Q: What does DFT (LDA) give for trigonal indium aluminum phosphide InAl$_{2}$P$_{3}$ (P3m1, #156)?
A: The cell volume per atom is 21.5 Å³/atom.

Task: estimate the DFT-PBEsol result for cubic ordered Zn$_{0.25}$Cd$_{0.75}$S (P$\bar{4}$3m, #215).
Answer: cell volume per atom 23.3 Å³/atom

Task: estimate the DFT-PBEsol result for Cd2AsBr (P3m1).
Answer: cell volume per atom 30.5 Å³/atom

Task: estimate the PET-OMat-S (machine-learned potential) result for tetragonal ordered Zr$_{0.5}$Ti$_{0.5}$S$_{2}$ (I$\bar{4}$m2, #119).
Answer: cell volume per atom 22.6 Å³/atom